Calculated properties

r²SCAN+rVV10//rev-vdW-DF2 predicts that the surface dissociation step AlI2* + * → AlI* + I* on Al/Sc-terminated Al3Sc(111) (remark: this method puts whole depositions too far uphill) has an energy of reaction with all species adsorbed separately of -0.33 eV.

r²SCAN+rVV10//rev-vdW-DF2 gives scission of surface-bound Ir(CH2CHCH2)2(CH2CCH2) into surface-bound Ir(CH2CHCH2)2 and CH2CCH2 on Ir(211) (remark: this method puts whole depositions too far uphill) an energy of reaction with all species adsorbed separately of -0.53 eV.

rev-vdW-DF2 gives the surface dissociation step H2O* + * → OH* + H* on Al/Ni-terminated NiAl(110) (remark: not checked against measurements) an energy of reaction with all species adsorbed separately of -0.48 eV.

rev-vdW-DF2 predicts that dissociation of H from adsorbed SiHOC(CH3)(CHC(CH3)(O)), leaving SiOC(CH3)(CHC(CH3)(O))* with H* also adsorbed, at Mo(111) (remark: not checked against measurements) has an energy of reaction with all species adsorbed separately of -0.24 eV.

r²SCAN on r²SCAN+rVV10 geometries predicts that the reaction Si-N + CH3OH → Si-OCH3 + H-N of one molecule with one Si-N bond in hydrogenated amorphous silicon nitride (SiN:H) with 20% H (modelled as Si44N62H26) (at one 1.76 Å bond picked as typical, with the attacked Si bonded to 4 N, and the leaving N to 1 H and 2 Si at angles of 103° and 121° to the bond) (remark: the same calculation in r2SCAN+rVV10 missed its lab check on reaction energies; the glass is a bond-switching model; the attacked bond doesn't fully break) has a ΔE_rxn (vs. free molecule + empty glass, negative = favourable) of 2.31 eV.

RPBE//rev-vdW-DF2 predicts that *SiHI2 → *SiI2 + *H on t-MoSi2(112) (tetragonal phase, Si-terminated) (remark: not checked against measurements; a pose with a barely broken bond is lower) has an energy of reaction with all species adsorbed separately of -0.21 eV.

optB88-vdW//rev-vdW-DF2 gives the elementary step *Zn(acac) → *Zn + *acac over Rh(111) (acac: acetylacetonate) (remark: this method puts whole depositions too far uphill) an energy of reaction with all species adsorbed separately of 0.08 eV.

RPBE//rev-vdW-DF2 predicts that the reaction Ti(CH3)2Cp2* → Ti(CH2)(CH3)Cp2* + H* on Si-terminated TiSi(210) (axes b < c < a) (remark: this method puts whole depositions too far uphill) has an energy of reaction with all species adsorbed separately of 0.33 eV.

r²SCAN+rVV10//rev-vdW-DF2 gives the reaction NH3* → NH2* + H* on Si-terminated C54-TiSi2(111) (remark: not checked against measurements) an energy of reaction with all species adsorbed separately of -0.38 eV.

HSE06-D3(BJ)//r²SCAN+rVV10 predicts that the reaction [C5H7O2]* + Ru(C6H6)(chd) → [C5H7O2]Ru(C6H6)* + chd (Ru(C6H6)(chd) = (benzene)(1,3-cyclohexadiene)ruthenium) at a full inhibitor layer of acetylacetone (enol) (bound by Hacac + NH2* → C5H7O2* + NH3; 3.4 per nm²), less one molecule per cell, on amorphous Si3N4 surface with 4.3 NH2 nm⁻² and 4.3 NH nm⁻² (simulation cell cross-section 1.16 nm²) (remark: not checked against measurements; its edge-sharing tetrahedra may be unusually reactive; one patch of a glass that a learned potential made; the slab has a lower form) has an energy of the separated products relative to the separated reactants of 1.64 eV.

r²SCAN+rVV10 gives the reaction SiHCl* → Si* + HCl(g) (elimination from an adsorbed fragment; the group's Cl leaves with one of its own H atoms) bridging neighbouring atoms of two dimers in one row (Ge and Ge) on Ge-terminated Si(001)-(2×1), clean apart from the reaction site, with Ge as the top atomic layer (periodic surface cell, 2.36 nm²) (remark: not checked against measurements; the initial surface has a lower form) an energy change of reaction, final state = separated products of 1.77 eV.

rev-vdW-DF2 predicts that scission of surface-bound CH3C(CH)N into surface-bound CH3CN and CH on Ni(111) (remark: not checked against measurements) has an energy of reaction with all species adsorbed separately of -0.11 eV.

RPBE//rev-vdW-DF2 gives the reaction AlHF2* → AlF2* + H* on Al-terminated RuAl(100) (remark: this method puts whole depositions too far uphill) an energy of reaction with all species adsorbed separately of 0.64 eV.

optB88-vdW//rev-vdW-DF2 predicts that BHN(C(CH3)(NCH(CH3)2))(CH(CH3)2)* → BN(C(CH3)(NCH(CH3)2))(CH(CH3)2)* + H* on Cu(111) (remark: not checked against measurements) has an energy of reaction with all species adsorbed separately of 0.01 eV.

rev-vdW-DF2//r²SCAN+rVV10 gives the reaction O-H* + HfCp2Cl2 → O-Hf(C5H5)Cl2* + CpH (HfCp2Cl2 = dichlorobis(cyclopentadienyl)hafnium) at a full inhibitor layer of acetylacetone (enol) (bound by Hacac + OH* → C5H7O2* + H2O; 3.3 per nm²), less one molecule per cell, on amorphous HfO2 with 6.7 OH per nm² (1.19 nm² cell) (remark: not checked against measurements; one patch of a glass that a learned potential made) a reaction energy to the adsorbed products, relative to the separated reactants of 0.78 eV and an energy of the separated products relative to the separated reactants of 0.40 eV.

optB88-vdW//r²SCAN+rVV10 predicts that the reaction aniline → NHPh* + H* (by N-H scission, opening one of the surface's Si-O bonds) on (101)-oriented α-cristobalite SiO2 with single ≡Si–OH groups at a surface concentration of 4.9 nm⁻² (simulation cell cross-section 1.63 nm²) (remark: not checked against measurements) has a reaction energy to the adsorbed products, relative to the separated reactants of 0.69 eV.

optB88-vdW//rev-vdW-DF2 predicts that CH2CH* ⟶ C2H2* + H* at the Ni-terminated (100) facet of δ-phase Ni2Si (lattice constants b < a < c) (remark: not checked against measurements) has an energy of reaction with all species adsorbed separately of 0.48 eV.

rev-vdW-DF2//r²SCAN+rVV10 predicts that the reaction OH* + EtSH → SEt* + H2O (surface group's replacement) on α-phase Al2O3(0001) surface after hydroxylation, with an areal density of bridging OH of 15.3 nm⁻² (periodic surface cell, 1.37 nm²) (remark: not checked against measurements; the product isn't quite the equation's) has an overall reaction energy, from separated reactants to separated products of 2.22 eV, an energy change from separated reactants to products still adsorbed on the surface of 1.36 eV and a product desorption energy of 0.87 eV.

RPBE//rev-vdW-DF2 predicts that the reaction Mo((CH3)3CN)2(N(CH3)2)2(NH)* → Mo((CH3)3CN)2(N(CH3)2)(NH)* + N(CH3)2* on Mo/N-terminated β-Mo2N(001) (remark: this method puts whole depositions too far uphill; the program warned about an electronic state) has an energy of reaction with all species adsorbed separately of -1.32 eV.

r²SCAN+rVV10//rev-vdW-DF2 gives the reaction Al(acac)(CH3)2* → Al(CH3)2* + acac* on Ru(0001) (acac: acetylacetonate) (remark: this method puts whole depositions too far uphill; a pose with a barely broken bond is lower) an energy of reaction with all species adsorbed separately of 0.75 eV.

rev-vdW-DF2 gives the reaction cyclo[CH(SiCl)CHCHCHCH]* → (Cp)* + SiCl* on Ni/Si-terminated NiSi(010) (axes b < a < c) (remark: not checked against measurements) an energy of reaction with all species adsorbed separately of -0.29 eV.

r²SCAN+rVV10//rev-vdW-DF2 predicts that Rh(CH3)(PF3)2* + H* → Rh(PF3)2* + CH4* on RhAl(110) (Al/Rh termination) (remark: this method puts whole depositions too far uphill) has an energy of reaction with all species adsorbed separately of -0.67 eV.

rev-vdW-DF2 gives the reaction Ti(CH2)* → Ti* + CH2* on Al-terminated γ-TiAl(110) (remark: this method puts whole depositions too far uphill) an energy of reaction with all species adsorbed separately of 0.33 eV.

r²SCAN+rVV10//rev-vdW-DF2 gives the reaction TaI2* → TaI* + I* on Al-terminated Al3Ta(110) (remark: this method puts whole depositions too far uphill) an energy of reaction with all species adsorbed separately of 0.57 eV.

rev-vdW-DF2//r²SCAN+rVV10 predicts that the reaction Et2S → C4H9S* + H* (by C-H scission, with the H going to the surface's N; Et2S = diethyl sulfide) on bare (100) face of TiN (simulation cell cross-section 1.16 nm²) (remark: not checked against measurements) has a reaction energy to the adsorbed products, relative to the separated reactants of 0.20 eV.

rev-vdW-DF2//r²SCAN+rVV10 gives the reaction Si3H8 → SiH(SiH3)2* + H* on pristine Si(100) with tilted dimers in a p(2×2) arrangement (simulation cell cross-section 1.18 nm²) (remark: not checked against measurements) a reaction energy to the adsorbed products, relative to the separated reactants of -2.27 eV.

r²SCAN+rVV10//rev-vdW-DF2 gives Ni(CO)* → Ni* + CO* on the Si-terminated (111) surface of NiSi2 (remark: this method puts whole depositions too far uphill) an energy of reaction with all species adsorbed separately of 1.35 eV.

rev-vdW-DF2 predicts that the reaction CH3CC(a) → CH2CC(a) + H(a) on RhSi(011) in the MnP structure with Si termination (axes b < a < c) (remark: not checked against measurements) has an energy of reaction with all species adsorbed separately of 0.76 eV.

rev-vdW-DF2 gives the reaction Al(EtCp)I* → Al(EtCp)* + I* on Al/Co-terminated CoAl(110) (remark: this method puts whole depositions too far uphill) an energy of reaction with all species adsorbed separately of -0.43 eV.

optB88-vdW//rev-vdW-DF2 predicts that the cleavage of one H atom from adsorbed CH3CHNCH3 to form CH3CNCH3* and H* on the Sc/Si termination of ScSi(010) (axes chosen so that c < a < b) (remark: not checked against measurements; the program warned about an electronic state) has an energy of reaction with all species adsorbed separately of -0.03 eV.

r²SCAN+rVV10 predicts that the etch step SOCl2(g) → Cl (on 3 Mo) + SOCl (near the surface, with no covalent bond to it) (SOCl2 breaking its S-Cl bond) on monolayer MoS2, with one top S in 16 missing (1.40 nm² cell) (remark: not checked against measurements; the path was followed in a higher electronic state) has a ΔE_rxn from isolated reactants to product of -1.22 eV.

r²SCAN+rVV10 gives the reaction SiMe3(NMe2) → SiMe3* + NMe2* (SiMe3(NMe2) = (dimethylamino)trimethylsilane) on bare WC(0001), ending in W (simulation cell cross-section 0.88 nm²) (remark: not checked against measurements) a reaction energy to the adsorbed products relative to the separated reactants (annealed surface) of -2.48 eV.